Calculated properties

Formula  Symmetry  System  Method  Result
CdMg₂Zn₂O₅ (cadmium magnesium zinc oxide)  C2  -  MACE-MPA-0 (machine-learned potential)  volume per atom 13 Å³ per atom
Cd₃ZnS₃Te  R3m  (112̄0) surface plane, d_slab = 12.4 Å  PET-MAD-S 1.6 (machine-learned potential)  surface energy γ 0.7 J m-2